1. La27Ir17Ga [P1], (-111) surface: r2SCAN meta-GGA E<sub>surf</sub> 0.8 J m⁻²